First-principles data

FePt3Cu (C2/c); r2SCAN meta-GGA; average Fe Bader charge: 0.95 e; average Pt Bader charge: -0.44 e; average Cu Bader charge: 0.36 e
Sc2SbO (Pmmn); r2SCAN meta-GGA; reflectance at 450 nm: 38 %; reflectance at 550 nm: 37 %; reflectance at 633 nm: 35 %; reflectance at 650 nm: 36 %
SrYAgF6 (P-31c); r2SCAN meta-GGA; ΔH_f: -3.55 eV per atom
Hg2CrPaO6 (R-3); r2SCAN+U; m* of holes parallel to the (001) plane: 2.8 m_e; hole effective mass along the c axis: 2.6 m_e
Y4MgTe5 (I4/m); r2SCAN+rVV10; 400–700 nm absorption cross section per volume of a sphere in water in the small-particle limit: 20 μm²/μm³; 700–1350 nm absorption cross section per volume of a sphere in water in the small-particle limit: 18 μm²/μm³
Ca2Au3InGe4 (P-4m2); r2SCAN meta-GGA; free-carrier plasma energy without interband screening: 4.23 eV; lowest principal unscreened plasma frequency: 2.88 eV; energy of the lowest plasmon mode: 13.51 eV; solar absorptance of an opaque sample: 43 %; visible light transmittance of a 10 nm film: 24 %; hyperbolic spectral bandwidth Δ(ħω): 0.00 eV
BaPd2Ga (Pmmn); r2SCAN meta-GGA (remark: metallic, and in good metals electrons carry most of the heat); Pugh ratio (K/G): 2.93; longitudinal wave speed c_L: 3.33 km/s; v_t: 1.61 km/s; v_m: 1.81 km/s; θ_D: 188 K; lower limit of lattice thermal conductivity: 0.44 W m-1 K-1
Ba2InTe4 (P-1); r2SCAN+rVV10; occupied Te 5s band centre relative to the VBM: -10.22 eV; tellurium 5p occupation number per atom: 4.9; occupied Te 5p band centre relative to the VBM: -1.69 eV
CaZnTi2O6 (C2/c); r2SCAN meta-GGA; band gap pressure coefficient: 9.6 meV/GPa; computed dE_g/d ln V: -0.84 eV; computed dE_g^dir/d ln V: -0.80 eV; bulk modulus: 87.5 GPa
YSc2ZrO (P4/mmm); r2SCAN meta-GGA; free-carrier plasma energy without interband screening: 2.39 eV; energy of the lowest plasmon mode: 8.11 eV; plasmonic quality factor −ε_1/ε_2 at 633 nm: 0.17; solar absorptance of an opaque sample: 44 %; visible light transmittance of a 10 nm film: 33 %; avg. Im ε_inter for λ from 800 to 2500 nm: 36
Mn8Ru (I4/mmm); r2SCAN meta-GGA; magnetic moment: 0.01 μ_B/atom
Cs2NaMnF6 (C2/m); r2SCAN+U; average Cs Bader charge: 0.92 e; average Na Bader charge: 0.90 e; average Mn Bader charge: 2.03 e; average F Bader charge: -0.80 e